Calculated properties

HSE06 run on Cu3Co in R-3m finished: theoretical electronic band gap = 0.00 eV
HSE06 run on Mg3Pb2HgS6 in P3m1, on the lattice of Mg3Cd2HgS6 finished: theoretical electronic band gap = 1.52 eV
DD-r2SCANH run on monoclinic ZrTiHfS6 in Cm finished: theoretical electronic band gap = 1.28 eV
HSE06 run on WRuSi2 in P-6m2 finished: theoretical electronic band gap = 0.00 eV